| Compound | Case | Method | Remark | Result |
|---|---|---|---|---|
| gaseous ZrCp(NH2)3 | name: triamido(cyclopentadienyl)zirconium | ωB97M-V without VV10//ωB97X-D3(BJ) | - | dipole moment 0.27 D |
| oxygen vacancy near the a-SiO₂/a-InGaZnO₄ interface | 0.8 Å from interface 1 on the amorphous InGaZnO₄ side | HISS | one site in one model; shallow levels aren't counted; a lower structure may be missing | charge state stable throughout the band gap of amorphous InGaZnO₄ 2 e |
| gaseous TaOI2 | name: diiodooxotantalum | r2SCAN-D4//ωB97X-D3(BJ) | not checked against measurements; probably a little low, as the bonds to iodine come out too short | electron affinity (vertical) 1.85 eV |
| amorphous In-Ga oxide (In:Ga = 1:1) | O atom (neighbours Ga at 1.83 Å (which has 5 O), In at 2.05 Å (5 O), In at 2.12 Å (5 O)), defect-free, quenched sample 4, 1 eV broadening, energy scale calibrated to ZnO's measured peak | r2SCAN with half a core hole | such values missed their lab check; a learned potential made the glass | O K-edge onset energy (σ = 0.25 Mb) 531.94 eV; normalized first moment of the O K-edge XAS spectrum over 528–548 eV 538.87 eV; energy position E_max of the only O K-edge XAS maximum 538.0 eV |
| a-InGaZnO (In:Ga:Zn = 3:1:1) | O atom (bonded to 2 In and 1 Zn at 1.92 to 2.14 Å), defect-free, melt-quenched sample 1 | LAK on r2SCAN geometries | such values missed their lab check; a learned potential made the glass; the sign means little, as η is near 1 | C_Q (e²qQ/h) of ¹⁷O -4.30 MHz |
| bare Mo(110) | tetrakis(dimethylamido)molybdenum adsorbed on a full inhibitor layer of acetic acid (bound by AcOH → C2H3O* + O* + ½ H2; 3.9 per nm²), less one molecule per cell,, 1.54 nm² cell, gas at 10 Pa | transition-state theory on rev-vdW-DF2//r2SCAN+rVV10 | not checked against measurements; each molecule is taken to wait as the bound ion; its electronic state is in doubt; the adsorbed precursor is ionized, so this holds only at about one per cell; with estimated vibrations | log10 θeq of the intact molecule at 250 °C, neglecting reactions -1.7 |
| a-InGaZnO₄ | O atom (neighbours Zn at 1.97 Å (which has 3 O), Ga at 1.98 Å (5 O), Ga at 2.02 Å (5 O), In at 2.07 Å (5 O); 2.6 Å from the defect) at an O vacancy (charge +1; the missing O was bonded to 3 In and 1 Zn; nearest metals Zn at 1.8 Å, In at 2.2 Å, In at 2.4 Å, In at 2.5 Å and Zn at 3.0 Å) | r2SCAN meta-GGA | not checked against measurements; a learned potential made the glass; this form is never the stable one in HSE06 | isotropic hyperfine interaction constant of the ¹⁷O nucleus -48.2 MHz; smallest-magnitude principal component of the oxygen-17 hyperfine interaction -40.3 MHz; intermediate-magnitude ¹⁷O A-tensor principal component -40.4 MHz; ¹⁷O hyperfine principal value (largest in magnitude) -63.9 MHz |
| OH-covered wurtzite CoO(0001) (5.7 bridging OH/nm²) as a model for the native oxide on Co | reaction HfCl4 → HfCl3* + Cl*, A = 1.40 nm² per cell | HSE06-D3(BJ)//r2SCAN+rVV10 | r2SCAN+rVV10 missed its lab check on barriers; includes a rearrangement of the surface | activation energy from the adsorbed state 0.34 eV |
| monoclinic HfO₂(010) sandwiched between W(110) electrodes with 5.6 additional O atoms/nm² | W atom (bonded to 2 O at 2.18 to 2.35 Å and 7 W at 2.59 to 3.15 Å; 2.7 Å from the defect's centre; in the electrode's outer plane) at a W vacancy (in the electrode's outer plane) in a stack | PBEsol ΔSCF on r2SCAN geometries | atoms' shifts narrowly missed their lab check; one small model of the interface | W 4f core-level shift relative to the same atom in the defect-free structure 0.36 eV; W 4f core-level shift in the initial-state approximation, with respect to the same atom in the absence of the defect 0.46 eV; final-state contribution to the W 4f core-level shift relative to the same atom without the defect -0.10 eV |
| hydrogen interstitial near the heterointerface of an amorphous HfO₂ film on amorphous Al₂O₃ | depth of 4.5 Å in amorphous HfO₂ from interface 2, 1 O neighbor(s) in charge state +1, 2 Hf neighbor(s) in charge state -1 | HSE06 hybrid DFT | one site in one model; a metastable level; the H stays a proton, with its electrons on the stack's own atoms; not converged with the cell's size; this method missed its lab check | E(0/-1) − EV, with EV of amorphous HfO₂ 2.10 eV; trap level (0/-1) below EC of a-HfO₂ 3.46 eV; E(0/-1) − EV, with EV of amorphous Al₂O₃ 1.84 eV; trap level (0/-1) below EC of a-Al₂O₃ 3.60 eV |
| amorphous Si3N4 with 4.3 NH2 and 4.3 NH per nm² | surface Si atom (bonded to 4 N, and to N of the adsorbate; 1.6 Å below the adsorbate-free surface's top heavy atom) beside the adsorbed product of the step N-H* + Hf(NMe2)4 → N-Hf(NMe2)3* + HNMe2, coverage 0.86 per nm² | r2SCAN on r2SCAN+rVV10 geometries | one small patch, and a learned potential made the glass; the surface is metastable, as it has a lower form; the product may have lower forms | initial-state Bader charge of Si (no core hole) 3.04 e; Bader charge on Si in the core-hole state, including the charge of the hole 2.79 e |
| H-covered Si(001)-2×1 with unrebonded SB steps | reaction Si2H6(g) + H* → Si2H5* + H2(g) (exchange with a surface group; the molecule's Si atom gives one of its own H atoms to the leaving group, and takes the surface's) at a surface Si atom at a step's edge, 4.73 nm² cell | r2SCAN+rVV10 | not checked against measurements | activation barrier relative to the adsorbed state 2.11 eV; energy of the transition state above the separated reactants 1.80 eV; energy barrier of the reverse surface reaction, from adsorbed products 1.95 eV; effective energy barrier including the desorption step (largest climb from any state to any later state) 2.11 eV |